crystal  space group  system  method  result
MnInMoO4  Imma, no. 74  -  r2SCAN+U  formation energy -1.96 eV/atom
TaN2  Cmcm, no. 63  -  DFT (r2SCAN)  net spin moment 0.00 Bohr magnetons per atom
ThMo2Tc3O14  R-3m, no. 166  -  r2SCAN+U  μ₀M (noncollinearity allowed) 0.00 T; net magnetisation per magnetic atom with non-collinear spins allowed 0.00 μ_B
CaMn2Co5  P-3m1, no. 164  -  DFT (r2SCAN)  volume 15.6 A^3/atom
2H-NbSe2  P6_3/mmc, no. 194  -  r2SCAN+rVV10  formation energy -1.01 eV/atom
LiNi3(PO4)2  P-1, no. 2  -  r2SCAN+U  net spin moment 0.00 Bohr magnetons per atom
NaBiO2  Fdd2, no. 43  -  optB86b-vdW  formation energy -1.47 eV/atom
GaSi3N5  Pna2_1, no. 33  -  DFT (r2SCAN)  formation energy -1.09 eV/atom
Ru3AlSb4  Pmn2_1, no. 31  -  r2SCAN+rVV10  volume 19.3 A^3/atom
VMnFeGa  F-43m  -  DFT (r2SCAN)  incompressibility 122 GPa
GaSe  Pbca, no. 61  (111) facet  r2SCAN+rVV10  surface energy γ 0.56 J/m²
Ru2WO7  Pc, no. 7  -  r2SCAN+rVV10  maximum local magnetic moment 0.80 μ_B; magnetic polarization J 0.00 T; abs(P(EF)) 0.00 %
FeTaO4  P2/c  -  r2SCAN+U+rVV10  formation energy -2.52 eV/atom
CoZrRuO6  P2/m, no. 10  -  r2SCAN+U  net spin moment 0.00 Bohr magnetons per atom
Mn3MoN4  Pmn2_1, no. 31  -  DFT (r2SCAN)  formation energy -0.58 eV/atom
Mn2O(PO4)  C2/c  -  DFT (r2SCAN)  net spin moment 0.00 Bohr magnetons per atom